{"formula": "HCOOH/Ir(111) with 1.9 acac nm⁻² preadsorbed", "case": "1.61 nm² cell, acac: acetylacetonate", "xc": "r2SCAN+rVV10//rev-vdW-DF2", "remark": "the same calculation in rev-vdW-DF2 missed its lab check on clean surfaces", "adsorption energy E_ads (negative = bound) [eV]": -0.96}
{"formula": "wurtzite aluminium nitride", "sg": "P6_3mc", "case": "S on the N site next to Zn on the Al site, charge +1, spin 1/2, about Cs symmetry, nucleus: N with 4 Al at 1.89 to 1.90 Å, 2.91 Å from the atom with the most spin, mean of 2 alike", "xc": "DD-PBE0 on HSE06 geometries", "¹⁴N isotropic hyperfine coupling constant [MHz]": 2.66, "¹⁴N anisotropic hyperfine constant b (A∥ = a + 2b) [MHz]": 2.97, "¹⁴N nuclear quadrupole coupling constant [MHz]": 0.34, "spin-up minus spin-down electron count in the atom's Voronoi cell [electrons]": 0.053}
{"formula": "Ni", "sg": "Fm-3m", "case": "interstitial I, ferromagnetic, most stable site, I takes a site of Ni and pushes that atom out, I next to 12 Ni, host Ni displaced off the lattice sites", "xc": "RPBE", "I vibrational energy ħω (lowest of three modes, frozen host lattice) [meV]": 15, "second-lowest of the three local vibrational mode energies of I (host atoms fixed) [meV]": 15, "highest of the three localised-mode energies of iodine (frozen host) [meV]": 16}
{"formula": "In-Ga-Zn oxide (amorphous, 2:1:2 metal atomic ratio)", "case": "In atom (with a share of the trapped electrons; neighbours O at 2.28, 2.29, 2.34 and 2.42 Å; H at 2.30 Å; nearest metal Zn at 2.81 Å; 1.68 Å from the defect) at an O vacancy with one H 2.1 Å away (charge -1; as H on metal; the missing O was bonded to 3 In and 1 Zn; the metals nearest to the vacant site are Zn at 1.7 Å, In at 1.7 Å, In at 2.1 Å, In at 2.6 Å and Zn at 3.6 Å)", "xc": "r2SCAN meta-GGA", "remark": "a learned potential made the glass; it may ionize in a larger cell; metals trap two of the electrons, and in HSE06 such forms are almost never as stable as charge +1", "increase in s-electron count within the atomic sphere relative to the same atom without the defect": 0.14}
{"formula": "4H-carborundum", "case": "Si vacancy next to F in an interstitial position, at a cubic (k) Si lattice site, total spin moment 1 μB in the -2 charge state and 0 μB in the -3 charge state", "xc": "DD-r2SCAN", "remark": "such values missed their lab check", "vertical photoionization energy for electron emission from charge state -3 [eV]": 0.83, "Eem^vert (h⁺ capture, initial q = -3) [eV]": 2.68}
{"formula": "wurtzite gallium(III) nitride", "case": "Ag in an interstitial position, charge +2, spin 1/2, about Cs symmetry, nucleus: Ga with 4 N at 1.88 to 2.03 Å and 1 Ag at 2.53 Å, 4.24 Å from the atom with the most spin, mean of 2 alike", "xc": "PBEsol on HSE06 geometries", "e²qQ/h for ⁶⁹Ga [MHz]": -30.6, "spin-up minus spin-down electron count in the atom's Voronoi cell [electrons]": 0.001}
{"formula": "amorphous In-Ga mixed oxide with a molar In-to-Ga ratio of 1:5", "case": "O atom (bonded to 3 Ga; 3.06 Å from the defect) at an O vacancy (charge +2; the missing O was bonded to 4 Ga; nearest metals Ga at 2.2 Å, Ga at 2.3 Å, Ga at 3.1 Å, Ga at 3.1 Å and Ga at 3.1 Å)", "xc": "r2SCAN meta-GGA", "remark": "not checked against measurements; a learned potential made the glass; includes a lasting rearrangement of the glass; without the cell's charged background, about 0.2 eV higher per unit of positive charge; with the core hole its sign may differ", "initial-state ΔBE(O 1s) vs. the O mean in the defect-free film [eV]": 0.12, "initial-state O 1s core-level shift (CLS) from the same atom's binding energy in the pristine structure [eV]": 0.35}
{"formula": "amorphous SiO2 with a surface OH density of 4.1 nm⁻²", "case": "band of the antisymmetric Si-O stretch of O bonded to two Si (one mode per cell) at the reacting site after the step O-H* + SiMe3(OMe) → O-SiMe2(OMe)* + CH4, cell area 1.5 nm²", "xc": "r2SCAN+rVV10", "remark": "such values missed their lab check in r2SCAN+rVV10; one small patch, and a learned potential made the glass; the product may have lower forms", "vibrational frequency in the harmonic approximation [cm^-1]": 1122}
{"formula": "bare bixbyite Y2O3(111)", "case": "F atom (in F5Mo; bonded to Mo; F-Mo 1.84 Å; one of 3 alike) of reacted MoF6 (split into F5Mo (on O and Y) and F (on Y)), coverage 0.52 per nm²", "xc": "HSE06 ΔSCF on r2SCAN+rVV10 geometries", "remark": "its lab check passed, but had no case like this; other products may be lower; less sure, as electrons probably drifted into a level that the hole pulls down", "F 1s binding energy (referenced to the vacuum level of the adsorbate-free surface, calibrated to one measured line) [eV]": 690.39}
{"formula": "ordered Ga0.75Al0.25P", "sg": "P-43m", "case": "Si on the P site, alloy with an ordered atomic arrangement", "xc": "r2SCAN with HSE06 band edges", "remark": "not converged with the cell's size; this method missed its lab check", "E(−1/0) - E_VBM [eV]": 0.32, "E_CBM - E(−1/0) [eV]": 1.97}
{"formula": "Zr at the coincidence interface of Mo(110) with β-Si3N4(0001)", "case": "one solute atom per 1.05 nm², matched at 15:2 surface cells, rotated by 19.5°, Si3N4 strained by 3.6% and 1.5%", "xc": "RPBE", "remark": "the same calculation in r2SCAN missed its lab check; an idealized interface, with no sites tried inside the Si3N4; the fracture surfaces are metastable; the parted face has a broken bond, near which the guest sits; includes a transfer of charge that parted faces wouldn't have", "free-surface minus interface segregation energy per solute atom (Rice-Wang, negative = embrittling), with the solute on the Si3N4 fracture surface [eV]": -1.59}
{"formula": "adsorbate-free Mo(110)", "case": "C atom (bonded to 3 H and C; one of 4 alike) of intact adsorbed SiH2(NEt2)2, adsorbate coverage of 0.65 per nm²", "xc": "PBEsol ΔSCF on r2SCAN+rVV10 geometries", "remark": "its lab check passed, but had no case like this; at best metastable, as a reacted form is lower", "EB(C 1s) (EF = 0, calibrated to one experimental line) [eV]": 284.69}
{"formula": "an adatom of Cl on free-standing monolayer ZrNCl (β)", "xc": "r2SCAN+rVV10", "remark": "not checked against measurements", "binding energy of the free neutral atom to the sheet (positive if bound) [eV]": 0.27}
{"formula": "perovskite KTaO3", "case": "(111) film at 0% biaxial strain, space group Pm-3m", "xc": "HSE06 on r2SCAN+rVV10 geometries", "remark": "not checked against measurements", "calculated band-gap energy [eV]": 3.6}
{"formula": "clean α-Al2O3(0001) surface with an adsorbed Nb_5 cluster", "case": "best structure from the search, no reaction with the substrate", "xc": "rev-vdW-DF2", "remark": "the same calculation in r2SCAN+rVV10 missed its lab check", "binding energy per atom relative to isolated adatoms (positive = bound) [eV]": 1.97, "energy cost of splitting off one atom as an isolated adatom [eV]": 2.73, "ΔE per atom relative to bulk metal [eV]": 1.92, "reaction energy for dissociation into adsorbed fragments of 3 and 2 atoms [eV]": 3.38}
{"formula": "the aqueous oxidation of the Ge-Si bond of Ge(SiH3)(OH)2-SiH3 (a cluster model of SiGe) by H2O2", "case": "no further explicit waters, etchant at 1 mol/L, an alternative to the lowest path found, multistep oxidation", "xc": "LC-ωPBE-D3(BJ)/SMD//B3LYP-D4", "remark": "this method missed its lab check; ωB97M-V's barriers for Ge and SiGe are far above those from measured etch rates", "Gibbs free energy barrier at 25 °C (largest rise from the reactants or any preceding minimum) [kJ mol⁻¹]": 129.6}
{"formula": "ordered GeSe0.25S0.75", "sg": "P-1", "case": "P on the Ge site, ordered alloy, 2i site coordinated by 2 S and 1 Se, mean distance 2.47 Å", "xc": "DD-RSH-CAM", "remark": "this method missed its lab check", "E(−1/+1) - E_VBM [eV]": 1.04, "E_CBM - E(−1/+1) [eV]": 0.54}
{"formula": "bare Ru(0001)", "case": "band of the antisymmetric N-C stretch of CH3 bonded to N (mixed with the rock of CH3 bonded to N; one mode per cell) at the reacting site before the step NMe2* + H* → HNMe2 (earlier: HNMe2 dissociates at a bond to H), 1.0 nm² cell", "xc": "r2SCAN+rVV10", "remark": "such values missed their lab check in r2SCAN+rVV10", "vibrational frequency in the harmonic approximation [cm^-1]": 1135}
{"formula": "aqueous oxidation of the Ge-Ge bond of Ge(OGeH3)3-GeH3 (a cluster model of germanium under its native oxide) by HO2⁻", "case": "reactants plus 3 explicit H2O, etchant conc. 1 M, multistep oxidative route", "xc": "r2SCAN-D4/SMD//B3LYP-D4", "remark": "this method missed its lab check; ωB97M-V's barriers for Ge and SiGe are far above those from measured etch rates", "Gibbs free energy barrier at 25 °C (largest rise from the reactants or any preceding minimum) [kJ mol⁻¹]": 23.1, "log10(k_Eyring/s⁻¹) per bond at 25 °C with 1 mol/L etchant": 8.7}
{"formula": "(-111)-oriented monoclinic ZrO2 after surface hydroxylation (4.5 × 10¹⁴ OH/cm² in bridging sites)", "case": "F atom (bonded to C; one of 2 alike) of intact adsorbed CHF3, adsorbate coverage of 0.75 per nm²", "xc": "r2SCAN ΔSCF on r2SCAN+rVV10 geometries", "remark": "its lab check passed, but had no case like this", "F 1s binding energy (referenced to the vacuum level of the adsorbate-free surface, calibrated to one measured line) [eV]": 693.69}
{"formula": "single As vacancy near where Al2O3 meets the In-terminated (001) face of InAs", "case": "at 2.0 Å into InAs off interface 1, the cation-terminated InAs (001) upper face bordering Al2O3, with bonds to 4 In", "xc": "r2SCAN meta-GGA", "remark": "one site in one model; one charge is only metastable; includes a wider rearrangement of the stack; the defect moves or rebonds away from this site; the same calculation in HSE06 missed its lab check", "-1/-2 trap level above the InAs valence band edge [eV]": 1.58}
{"formula": "Nb atom occupying an W site in amorphous W39Si23N38", "case": "averaged over the different sites", "xc": "PBEsol on r2SCAN geometries", "remark": "not checked against measurements; a learned potential made the glass; sites were chosen for an easy hop of the host's atom", "binding energy to a neighboring W vacancy (positive = attractive) [eV]": -0.17, "Em into a neighbouring V_W [eV]": 1.35, "vacancy-mechanism activation energy referenced to W self-diffusion, ΔEm − Eb with Eb positive for attraction [eV]": 0.04}
{"formula": "HI* dissociation into H* and I* on F-precovered, Si-terminated tetragonal WSi2(112) (14.5 F/nm²)", "case": "surface cell area 1.24 nm²", "xc": "RPBE//rev-vdW-DF2", "remark": "the layer has a lower arrangement that the search missed; the surface itself rearranges; counts from the reactant's rearranged layer; the top may be too high, as its layer is in a higher form than the reactant's; may include a further rebuilding of the surface", "energy of the activated complex relative to the reactant in the gas phase [eV]": 1.38, "ΔEa,app (covered − clean), with gas-phase reference states [eV]": 1.27}
{"formula": "the reaction SiI3CH3* → CH3* + SiI3* on Mo/Si-terminated tetragonal MoSi2(110)", "xc": "optB88-vdW//rev-vdW-DF2", "remark": "the same calculation in rev-vdW-DF2 missed its lab check; a much lower path may exist", "activation energy from the adsorbed reactant [eV]": 1.86, "energy of the activated complex relative to the reactant in the gas phase [eV]": -1.08}